Computed values

Crystal & Symmetry & Case & Theory & Remark & Bond length d of the most stretched Rh–Rh pair at a tensile strain of 27.5% [Å] & Bond length d of the most stretched Rh–Rh pair at a tensile strain of 30% [Å] & Bond length d of the most stretched Rh–Rh pair at a tensile strain of 32.5% [Å] & Bond length d of the most stretched Rh–Rh pair at a tensile strain of 35% [Å] & Bond length d of the most stretched Rh–Rh pair at a tensile strain of 37.5% [Å] \\
\hline
Rh & Fm$\bar{3}$m, #225 & uniaxial tension along [100] superimposed on a constant hydrostatic pressure of 4 GPa, other stress components relaxed, stress and strain relative to the hydrostatic state & r2SCAN & run without spin, though a magnetic state lies lower at the highest stress; past the first instability in r2SCAN & 2.996 & 3.030 & 3.066 & 3.101 & 3.137 \\